{"compound": "HgW2Cl6", "space_group": "Fm-3m", "method": "r²SCAN+rVV10", "net magnetic moment [μB/atom]": 0.00}